Computed values

[HSE06 on r2SCAN+rVV10 geometries] polar orthorhombic Hf₀.₅Zr₀.₅O₂ with Sn substituting for 6.25% of the cations, (001) film at +2% biaxial strain, one quasi-random Hf15Zr15Sn2O64 cell (remark: not checked against measurements): theoretical Eg (counting any defect levels) = 5.4 eV
[HSE06 on r2SCAN+rVV10 geometries] lutetium-doped ZrO₂ in the polar Pca2_1 phase, Lu on 6.25% of cation sites with compensating V_O on 1.56% of O sites, clamped to the polar phase's (001) plane at 0% biaxial strain, in its own lowest orientation, one quasi-random Zr30Lu2O63 cell (remark: not checked against measurements): theoretical Eg (counting any defect levels) = 4.8 eV
[HSE06] polar orthorhombic (Pca21) HfO2 with Sc on 6.25% of the cation sites and H on 3.12% of the anion sites, stress-free, one quasi-random Hf30Sc2O62H2 cell (remark: not checked against measurements): theoretical Eg (counting any defect levels) = 5.9 eV
[HSE06 on r2SCAN+rVV10 geometries] polar Pca2₁ phase of Hf₀.₅Zr₀.₅O₂ with 3.12 cat.% Sr and 6.25 cat.% Ta, stress-free, one quasi-random Zr15Hf14Ta2SrO64 cell, uniform polarization reversal with the polar and spacer layers swapping roles: theoretical Eg (at the transition state) = 5.5 eV
[HSE06 on r2SCAN+rVV10 geometries] monoclinic (P21/c) Hf0.5Zr0.5O2 with N on 3.12% of the anion sites and compensating vacancies on 1.56% of the O sites, clamped to the polar phase's (001) plane at -2% biaxial strain, in its own lowest orientation, one quasi-random Hf16Zr16O61N2 cell (remark: not checked against measurements): theoretical Eg (counting any defect levels) = 4.9 eV
[HSE06 on r2SCAN+rVV10 geometries] wurtzite AlN with 4.17% Li and 8.33% Hf on the cation sublattice, stress-free, one quasi-random Al42Hf4Li2N48 cell (remark: this method missed its lab check): theoretical Eg (counting any defect levels) = 4.3 eV
[HSE06] polar orthorhombic (Pca21) Hf0.5Zr0.5O2 with Sc on 9.38% of the cation sites and P on 9.38% of the cation sites, stress-free, one quasi-random Hf13Zr13Sc3P3O64 cell (remark: not checked against measurements): theoretical Eg (counting any defect levels) = 5.5 eV
[DD-PBE0 on r2SCAN+rVV10 geometries] Ruddlesden-Popper phase Ba₃Hf₂O₇, (001) film at -2% biaxial strain, space group Ccce (remark: not checked against measurements; its symmetry isn't settled): theoretical Eg = 5.7 eV
[PBEsol] Li/P co-doped rocksalt AlN with 16.7% Li and 16.7% P on the cation sites, stress-free, one quasi-random Al32Li8P8N48 cell (remark: the same calculation in HSE06 missed its lab check): theoretical Eg (counting any defect levels) = 2.0 eV
[HSE06 on r2SCAN+rVV10 geometries] strontium-doped Hf₀.₅Zr₀.₅O₂ in the polar Pca2_1 phase, Sr on 3.12% of cation sites with compensating V_O on 1.56% of O sites, (111) film at +3% biaxial strain, one quasi-random Zr16Hf15SrO63 cell, lowest unconstrained path found for polarization reversal in 32 formula units (remark: the saddle is unconfirmed): theoretical Eg (at the transition state) = 5.6 eV
[HSE06 on r2SCAN+rVV10 geometries] gallium-doped ZrO₂ in the polar Pca2_1 phase, Ga on 6.25% of cation sites with compensating V_O on 1.56% of O sites, (001) film at -1% biaxial strain, one quasi-random Zr30Ga2O63 cell, uniform polarization reversal with the polar and spacer layers swapping roles: theoretical Eg (at the transition state) = 5.1 eV
[HSE06 on r2SCAN+rVV10 geometries] polar orthorhombic (Pca21) Hf0.5Zr0.5O2 with Ba on 3.12% of the cation sites and W on 3.12% of the cation sites, stress-free, one quasi-random Hf15Zr15BaWO64 cell, lowest unconstrained path found for polarization reversal in 32 formula units: theoretical Eg (at the transition state) = 4.3 eV
[PBEsol] antipolar Hf₀.₅Zr₀.₅O₂, orthorhombic, SG 61 (Pbca), clamped to the polar phase's (101) plane at +3% biaxial strain, in its own lowest orientation, one quasi-random Hf16Zr16O64 cell (remark: not checked against measurements): theoretical Eg = 3.8 eV
[PBEsol] perovskite SrZrO3 with 1 Zn for Zr and 2 Nb for Zr in 8 formula units, lowest arrangement found, stress-free, space group P-1 (remark: not checked against measurements): theoretical Eg = 2.2 eV
[r2SCAN+rVV10] anatase-type TiO₂ with 3 B on the Ti sublattice and 1 B in interstitial positions per 12 formula units, lowest arrangement found, stress-free, space group P1 (remark: not checked against measurements): theoretical Eg = 3.0 eV
[r2SCAN+rVV10] parallel bilayer of CdI₂-type ZnBr₂ on ZrS₂, strained to a common lattice, AbC BcA stacked, sites lettered from the bottom, anions in capitals, strained to a common lattice (remark: not checked against measurements): theoretical Eg = 1.6 eV
[r2SCAN+rVV10] (Zn, W) co-doped layered hexagonal GaN with 25% Zn and 8.33% W on the cation sites, layers held flat, stress-free, one quasi-random Ga32Zn12W4N48 cell (remark: the same calculation in HSE06 missed its lab check; a structure has almost no gap, so the k-mesh may be too coarse): theoretical Eg (counting any defect levels) = 0.1 eV
[HSE06 on r2SCAN+rVV10 geometries] rock salt AlN with Mg on 8.33% of the cation sites and Ge on 8.33% of the cation sites, stress-free, one quasi-random Al40Mg4Ge4N48 cell (remark: this method missed its lab check): theoretical Eg (counting any defect levels) = 4.2 eV
[HSE06 on r2SCAN+rVV10 geometries] bilayer of boron phosphide on MoSSe (Se-Mo-S from the bottom) in AbA Cb stacking, sites lettered from the bottom, anions in capitals, strained to a common lattice (remark: not checked against measurements): theoretical Eg = 1.4 eV
[HSE06 on r2SCAN+rVV10 geometries] antipolar orthorhombic (Pbca) ZrO₂ co-doped with 6.25 cat.% Sr and 12.5 cat.% Ta, stress-free, one quasi-random Zr26Ta4Sr2O64 cell (remark: not checked against measurements): theoretical Eg (counting any defect levels) = 4.6 eV
[LDA] antipolar o-ZrO₂ (Pbca) with 12.5% Al cation substitution compensated by 3.12% vacancies on the O sublattice, clamped to the polar phase's (001) plane at 0% biaxial strain, in its own lowest orientation, one quasi-random Zr28Al4O62 cell (remark: not checked against measurements): theoretical Eg (counting any defect levels) = 3.5 eV
[HSE06 on r2SCAN+rVV10 geometries] wurtzite AlN with 8.33% Ca and 8.33% Hf on the cation sublattice, (0001) film at +2% biaxial strain, one quasi-random Al40Ca4Hf4N48 cell, uniform polarization reversal through the layered hexagonal structure: theoretical Eg (at the transition state) = 2.9 eV
[HSE06 on r2SCAN+rVV10 geometries] (Zn, Si) co-doped layered hexagonal AlN with 16.7% Zn and 16.7% Si on the cation sites, layers held flat, clamped to the wurtzite phase's (0001) plane at -3% biaxial strain, one quasi-random Al32Zn8Si8N48 cell (remark: this method missed its lab check): theoretical Eg (counting any defect levels) = 3.4 eV
[HSE06 on r2SCAN+rVV10 geometries] wurtzite AlN with 8.33% B and 8.33% Y on the cation sublattice, stress-free, one quasi-random Al40B4Y4N48 cell (remark: this method missed its lab check): theoretical Eg (counting any defect levels) = 4.7 eV
[HSE06 on r2SCAN+rVV10 geometries] (La, Mo) co-doped monoclinic ZrO₂ (P21/c) with 6.25% La and 3.12% Mo on the cation sites, stress-free, one quasi-random Zr29La2MoO64 cell (remark: not checked against measurements): theoretical Eg (counting any defect levels) = 3.2 eV
[HSE06 on r2SCAN+rVV10 geometries] h-BN-like Zn₀.₆₇Mg₀.₃₃O with 8.33% Al and 4.17% compensating vacancies on the cation sublattice, constrained to be planar, stress-free, one quasi-random Zn26Mg16Al4O48 cell (remark: this method missed its lab check): theoretical Eg (counting any defect levels) = 3.4 eV
[HSE06] P42/nmc tetragonal Hf₀.₅Zr₀.₅O₂, Ag on 6.25% of cation sites, compensating O vacancies on 4.69% of O sites, stress-free, one quasi-random Hf15Zr15Ag2O61 cell (remark: not checked against measurements; the tetragonal cell is distorted, and is tetragonal only on average): theoretical Eg (counting any defect levels) = 4.8 eV
[HSE06 on r2SCAN+rVV10 geometries] bilayer van der Waals heterostructure of MgBr₂ on SnSe₂ in the antiparallel AbC BaC configuration, sites lettered from the bottom, anions in capitals, strained to a common lattice (remark: not checked against measurements): theoretical Eg = 1.5 eV
[HSE06 on r2SCAN+rVV10 geometries] zinc blende GaN with Mg on 12.5% of the cation sites and Mo on 4.17% of the cation sites, stress-free, one quasi-random Ga40Mg6Mo2N48 cell (remark: this method missed its lab check): theoretical Eg (counting any defect levels) = 1.6 eV
[HSE06 on r2SCAN+rVV10 geometries] CaTiO₃ perovskite with 2 Na on Ca sites and 1 oxygen vacancy per 8 f.u., lowest arrangement found, stress-free, space group P1 (remark: not checked against measurements): theoretical Eg = 3.9 eV
[HSE06 on r2SCAN+rVV10 geometries] bilayer of H-WSTe (Te-W-S from the bottom) on H-WSTe (S-W-Te from the bottom) in AbA CbC stacking, sites lettered from the bottom, anions in capitals (remark: not checked against measurements): theoretical Eg = 1.6 eV
[r2SCAN+rVV10] a bilayer of α-In2Se3-type In2Te3 (fourfold side down) in AbBcA CaAbC stacking, sites lettered from the bottom, anions in capitals (remark: not checked against measurements; rough, as the gap is nearly or fully closed; a layer's own planes slip at some shifts, so it may keep its form only by symmetry): theoretical Eg = 0.1 eV